Calculated properties

dissociation of adsorbed OSiO into adsorbed SiO and O on Ir(211) / harmonic transition-state theory on r2SCAN+rVV10//rev-vdW-DF2 (remark: the same calculation in rev-vdW-DF2 missed its lab check on barriers) / decadic logarithm of the forward rate coefficient in s⁻¹ at 200 °C -2.9 / decadic logarithm of the forward rate coefficient in s⁻¹ at 300 °C -0.1 / decadic logarithm of the forward rate coefficient in s⁻¹ at 400 °C 1.9 / log10 of the backward rate constant in site⁻¹ s⁻¹ at 300 °C and unit coverages -1.4
C–O bond scission in CO* to give C* + O* on the Rh(111) surface precovered with 6.0 CO/nm², lateral cell area: 1.01 nm² / harmonic transition-state theory on optB88-vdW//rev-vdW-DF2 (remark: the same calculation in rev-vdW-DF2 missed its lab check on clean surfaces' barriers) / decadic logarithm of the forward rate coefficient in s⁻¹ at 200 °C -19.5 / decadic logarithm of the forward rate coefficient in s⁻¹ at 300 °C -14.1 / decadic logarithm of the forward rate coefficient in s⁻¹ at 400 °C -10.2 / log10 of the backward rate constant in site⁻¹ s⁻¹ at 300 °C and unit coverages -0.7 / base-10 logarithm of the reaction probability per incident gas molecule at 300 °C, if not blocked by the layer -14.0
the reaction Ru(Cp)* → Ru* + (Cp)* on Ru(10-15) / harmonic transition-state theory on RPBE//rev-vdW-DF2 / decadic logarithm of the forward rate coefficient in s⁻¹ at 200 °C -0.2 / decadic logarithm of the forward rate coefficient in s⁻¹ at 300 °C 2.2 / decadic logarithm of the forward rate coefficient in s⁻¹ at 400 °C 3.8 / log10 of the backward rate constant in site⁻¹ s⁻¹ at 300 °C and unit coverages 5.4
the reaction MoO(N(CH3)2)* → MoO* + N(CH3)2* on Mo(111) / harmonic transition-state theory on RPBE//rev-vdW-DF2 / decadic logarithm of the forward rate coefficient in s⁻¹ at 200 °C 8.8 / decadic logarithm of the forward rate coefficient in s⁻¹ at 300 °C 9.6 / decadic logarithm of the forward rate coefficient in s⁻¹ at 400 °C 10.2 / log10 of the backward rate constant in site⁻¹ s⁻¹ at 300 °C and unit coverages 12.0
CH2NH* → CH2* + NH* on Al/Ir-terminated IrAl(110) / harmonic transition-state theory on rev-vdW-DF2 (remark: this method missed its lab check on barriers) / decadic logarithm of the forward rate coefficient in s⁻¹ at 200 °C 3.9 / decadic logarithm of the forward rate coefficient in s⁻¹ at 300 °C 5.6 / decadic logarithm of the forward rate coefficient in s⁻¹ at 400 °C 6.8 / log10 of the backward rate constant in site⁻¹ s⁻¹ at 300 °C and unit coverages 5.5 / log10 γ at 300 °C, γ = reaction probability per gas-surface collision 0.0
the reaction SiH2I2* → SiH2I* + I* on Si-terminated NiSi2(111) / harmonic transition-state theory on rev-vdW-DF2 (remark: this method missed its lab check on barriers) / decadic logarithm of the forward rate coefficient in s⁻¹ at 200 °C 10.3 / decadic logarithm of the forward rate coefficient in s⁻¹ at 300 °C 10.7 / decadic logarithm of the forward rate coefficient in s⁻¹ at 400 °C 10.9 / log10 of the backward rate constant in site⁻¹ s⁻¹ at 300 °C and unit coverages 1.1 / log10 γ at 300 °C, γ = reaction probability per gas-surface collision -1.8
reaction CH3N(CH3)CHCN(CH3)CH3* + O* → CH3N(CH2)CHCN(CH3)CH3* + OH* on the Co(0001) surface / harmonic transition-state theory on RPBE//rev-vdW-DF2 / log10 of the forward rate coefficient in s⁻¹ per surface site at 200 °C, for unit coverages of the reactants -1.1 / log10 of the forward rate coefficient in s⁻¹ per surface site at 300 °C, for unit coverages of the reactants 1.3 / log10 of the forward rate coefficient in s⁻¹ per surface site at 400 °C, for unit coverages of the reactants 3.0 / log10 of the backward rate constant in site⁻¹ s⁻¹ at 300 °C and unit coverages 3.5
the reaction cyclo[CH2CH2CH2CH2CH2CH2]* → cyclo[CH2CH2CH2CH2CH2CH]* + H* on Si-terminated TiSi(210) (axes b < c < a) / harmonic transition-state theory on r2SCAN+rVV10//rev-vdW-DF2 (remark: the same calculation in rev-vdW-DF2 missed its lab check on barriers) / decadic logarithm of the forward rate coefficient in s⁻¹ at 200 °C 1.3 / decadic logarithm of the forward rate coefficient in s⁻¹ at 300 °C 3.2 / decadic logarithm of the forward rate coefficient in s⁻¹ at 400 °C 4.6 / log10 of the backward rate constant in site⁻¹ s⁻¹ at 300 °C and unit coverages 7.0 / log10 γ at 300 °C, γ = reaction probability per gas-surface collision -7.2
the reaction SiClF2* → SiF2* + Cl* on Si-terminated MnP-type RhSi(011) (axes b < a < c) / harmonic transition-state theory on rev-vdW-DF2 (remark: this method missed its lab check on barriers; no saddle was found on the path) / decadic logarithm of the forward rate coefficient in s⁻¹ at 200 °C 12.9 / decadic logarithm of the forward rate coefficient in s⁻¹ at 300 °C 13.0 / decadic logarithm of the forward rate coefficient in s⁻¹ at 400 °C 13.1 / log10 of the backward rate constant in site⁻¹ s⁻¹ at 300 °C and unit coverages 8.9
splitting of chemisorbed Ni(NO) into a nickel adatom and adsorbed NO on NiSi(111) with a mixed nickel/silicon termination / harmonic transition-state theory on r2SCAN+rVV10//rev-vdW-DF2 (remark: the same calculation in rev-vdW-DF2 missed its lab check on barriers; the surface itself rearranges) / decadic logarithm of the forward rate coefficient in s⁻¹ at 200 °C 7.2 / decadic logarithm of the forward rate coefficient in s⁻¹ at 300 °C 7.8 / decadic logarithm of the forward rate coefficient in s⁻¹ at 400 °C 8.3 / log10 of the backward rate constant in site⁻¹ s⁻¹ at 300 °C and unit coverages 1.6
reaction of adsorbed cyclo[CH(O)CH2CHCHCHCHCH2CH] with adsorbed O to adsorbed cyclo[C(O)CH2CHCHCHCHCH2CH] and OH on Cu(111) / harmonic transition-state theory on rev-vdW-DF2 (remark: this method missed its lab check on barriers) / log10 of the forward rate coefficient in s⁻¹ per surface site at 200 °C, for unit coverages of the reactants 2.3 / log10 of the forward rate coefficient in s⁻¹ per surface site at 300 °C, for unit coverages of the reactants 4.4 / log10 of the forward rate coefficient in s⁻¹ per surface site at 400 °C, for unit coverages of the reactants 5.9 / log10 of the backward rate constant in site⁻¹ s⁻¹ at 300 °C and unit coverages -4.8
elementary step Al(CH3)2ClF* + * → Al(CH3)ClF* + CH3* on Al-terminated Al3Ta(110) / harmonic transition-state theory on rev-vdW-DF2 (remark: this method missed its lab check on barriers) / decadic logarithm of the forward rate coefficient in s⁻¹ at 200 °C 2.2 / decadic logarithm of the forward rate coefficient in s⁻¹ at 300 °C 3.8 / decadic logarithm of the forward rate coefficient in s⁻¹ at 400 °C 5.0 / log10 of the backward rate constant in site⁻¹ s⁻¹ at 300 °C and unit coverages 1.6
elementary step Ti(CH3)Cl3* + SiH3* → Ti(CH3)Cl2* + SiH3Cl* on Si-terminated C54-TiSi2(111) / harmonic transition-state theory on r2SCAN+rVV10//rev-vdW-DF2 (remark: the same calculation in rev-vdW-DF2 missed its lab check on barriers) / log10 of the forward rate coefficient in s⁻¹ per surface site at 200 °C, for unit coverages of the reactants 2.0 / log10 of the forward rate coefficient in s⁻¹ per surface site at 300 °C, for unit coverages of the reactants 3.9 / log10 of the forward rate coefficient in s⁻¹ per surface site at 400 °C, for unit coverages of the reactants 5.3
the reaction CpH* → (Cp)* + H* on Al-terminated γ-TiAl(110) / harmonic transition-state theory on r2SCAN+rVV10//rev-vdW-DF2 (remark: the same calculation in rev-vdW-DF2 missed its lab check on barriers; the slab's lower magnetic state isn't used) / decadic logarithm of the forward rate coefficient in s⁻¹ at 200 °C 7.8 / decadic logarithm of the forward rate coefficient in s⁻¹ at 300 °C 8.8 / decadic logarithm of the forward rate coefficient in s⁻¹ at 400 °C 9.6 / log10 of the backward rate constant in site⁻¹ s⁻¹ at 300 °C and unit coverages 1.9 / log10 γ at 300 °C, γ = reaction probability per gas-surface collision -2.6
SiH3* → SiH2* + H* on the Si-terminated Mo3Si(110) surface / harmonic transition-state theory on optB88-vdW//rev-vdW-DF2 (remark: the same calculation in rev-vdW-DF2 missed its lab check on barriers) / decadic logarithm of the forward rate coefficient in s⁻¹ at 200 °C 11.8 / decadic logarithm of the forward rate coefficient in s⁻¹ at 300 °C 12.0 / decadic logarithm of the forward rate coefficient in s⁻¹ at 400 °C 12.2
CH3CH(CH2)NCH* → CH3CH(CH)NCH* + H* on Al/Co-terminated CoAl(110) / harmonic transition-state theory on rev-vdW-DF2 (remark: this method missed its lab check on barriers) / decadic logarithm of the forward rate coefficient in s⁻¹ at 200 °C 8.0 / decadic logarithm of the forward rate coefficient in s⁻¹ at 300 °C 8.9 / decadic logarithm of the forward rate coefficient in s⁻¹ at 400 °C 9.6 / log10 of the backward rate constant in site⁻¹ s⁻¹ at 300 °C and unit coverages 8.3
reaction Al(N(CH3)2)2* → Al(N(CH3)2)* + N(CH3)2* on Al-terminated RuAl(100) / harmonic transition-state theory on optB88-vdW//rev-vdW-DF2 (remark: the same calculation in rev-vdW-DF2 missed its lab check on barriers) / decadic logarithm of the forward rate coefficient in s⁻¹ at 200 °C 3.8 / decadic logarithm of the forward rate coefficient in s⁻¹ at 300 °C 5.5 / decadic logarithm of the forward rate coefficient in s⁻¹ at 400 °C 6.6 / log10 of the backward rate constant in site⁻¹ s⁻¹ at 300 °C and unit coverages 9.3
CNH* dissociation to CN* + H* on Ni-terminated δ-Ni2Si(100) (cell axes ordered b < a < c) / harmonic transition-state theory on RPBE//rev-vdW-DF2 / decadic logarithm of the forward rate coefficient in s⁻¹ at 200 °C 5.3 / decadic logarithm of the forward rate coefficient in s⁻¹ at 300 °C 6.7 / decadic logarithm of the forward rate coefficient in s⁻¹ at 400 °C 7.7 / log10 of the backward rate constant in site⁻¹ s⁻¹ at 300 °C and unit coverages 4.2
SiCl2F(a) → SiCl2(a) + F(a) on the (110) face of CsCl-prototype RuSi terminated by both Ru and Si / harmonic transition-state theory on r2SCAN+rVV10//rev-vdW-DF2 (remark: the same calculation in rev-vdW-DF2 missed its lab check on barriers) / decadic logarithm of the forward rate coefficient in s⁻¹ at 200 °C -0.6 / decadic logarithm of the forward rate coefficient in s⁻¹ at 300 °C 1.7 / decadic logarithm of the forward rate coefficient in s⁻¹ at 400 °C 3.3 / log10 of the backward rate constant in site⁻¹ s⁻¹ at 300 °C and unit coverages 8.8